According to HSE06, P on Ga's site in zinc-blende GaAs [F-43m] (neutral) (remark: from a small supercell, whose images affect the defect strongly; the force constants are rough) has a stretching force constant between P and As (the 4 nearest As) of 3.2 eV/Å².
According to rev-vdW-DF2, the reaction H2* → 2 H* on Ru(0001) precovered with 1.9 PhEt per nm² (1.59 nm² cell, PhEt: ethylbenzene) has a H-H distance in the transition state (breaking bond) of 1.06 Å, a magnitude of the transition state's imaginary frequency (rigid slab) of 494 cm-1, a net Bader charge on the adsorbate in the transition state of -0.14 e and a zero-point correction to the forward barrier of -0.04 eV.
According to HSE06, N on C's site next to P on C's site in 4H-SiC [P63mc] (4H polytype, charge +1, spin 1/2, on the hexagonal site of C and the hexagonal site of C, about C1 symmetry, nucleus: Si with 3 C at 1.86 to 1.87 Å and 1 N at 1.88 Å, 3.14 Å from the atom with the most spin) (remark: sensitive to the k-mesh; rough, as it's sensitive to the k-mesh; the isotropic part lacks core polarization) has an isotropic ²⁹Si hyperfine coupling a of -21.8 MHz and an axial ²⁹Si hyperfine coupling b (A∥ = a + 2b) of -2.31 MHz.
According to ωB97X-D3(BJ), the post-reaction complex of the abstraction NbCl5 + CH3 → NbCl4 + CH3Cl in the gas phase (calculated as a doublet) has an entropy at 298 K and 1 bar relative to the separated reactants of -115.0 J/(mol K), a total Hirshfeld charge on the first reactant's atoms of -0.14 e and a net spin population on the first reactant's atoms of 1.00.
At the a collision-limit estimate on CCSD(T)//PBE0-D3(BJ) level, the gas-phase reaction NH2F → NHF + H (remark: not checked against measurements) shows a log10 of an upper bound on the high-pressure rate constant in s⁻¹ (200 °C) of -24.9, a log10 of an upper bound on the high-pressure rate constant in s⁻¹ (300 °C) of -17.6 and a log10 of an upper bound on the high-pressure rate constant in s⁻¹ (400 °C) of -12.5.
At the HSE06 level, a W-on-Zr substitution (W(Zr)) in m-ZrO2 (spin state with total moment 2 μB for defect charge 0 and 3 μB for defect charge -1) shows a mass-weighted displacement ΔQ between the charge states (0/-1) of 3.71 amu^½ Å and a largest displacement of an atom between the charge states (0/-1) of 0.36 Å.
At the CCSD(T)//ωB97X-D3(BJ) level, gaseous BMe3(AsH3) (name: (arsine)trimethylboron) (remark: not checked against measurements) shows a vertical ionization energy of 10.20 eV, an adiabatic ionization energy of 9.03 eV, an adiabatic electron affinity (the anion is in loosely held pieces) of 0.30 eV and an anion vertical detachment energy (the anion is in loosely held pieces) of 2.28 eV.
At the r2SCAN level, H trapped at a vacancy of Ru in RuTi [Pm-3m] (H next to 1 Ru and 4 Ti) (remark: not checked against measurements) shows a binding energy of interstitial H to the vacancy (positive if they attract, without zero-point energy) of 0.98 eV and a binding energy of interstitial H to the vacancy (positive if they attract, with zero-point energy) of 1.01 eV.